{"formula": "amorphous In-Ga-Zn oxide (In:Ga:Zn = 1:4:1)", "case": "Ga atom (neighbours O at 1.83, 1.90, 1.94, 1.99 and 2.05 Å; nearest metal Ga at 2.89 Å; 2.41 Å from the defect) at interstitial H (charge +1; as a hydroxyl; nearest metals Ga at 2.4 Å, Ga at 2.4 Å, Ga at 2.8 Å, Zn at 3.0 Å and Ga at 3.1 Å)", "xc": "r²SCAN ΔSCF", "remark": "not checked against measurements; a learned potential made the glass; without the cell's charged background, about 0.2 eV higher per unit of positive charge", "Ga 2p XPS binding energy shift vs. the mean over Ga atoms in the defect-free film [eV]": 0.18}
{"formula": "a-GaZnO (Ga:Zn = 2:1)", "case": "Ga atom (neighbours O at 1.83, 1.86 and 1.87 Å; H at 1.57 Å; nearest metal Ga at 2.98 Å; 1.57 Å from the defect) at an O vacancy holding one H (charge -1; as H on metal; the missing O was bonded to 2 Ga and 1 Zn; nearest metals Ga at 1.7 Å, Zn at 2.0 Å, Ga at 2.5 Å, Zn at 3.0 Å and Ga at 3.1 Å)", "xc": "r²SCAN ΔSCF", "remark": "not checked against measurements; a learned potential made the glass; metals trap two of the electrons; without the cell's charged background, about 0.2 eV higher per unit of positive charge", "Ga 2p XPS binding energy shift vs. the mean over Ga atoms in the defect-free film [eV]": -0.09}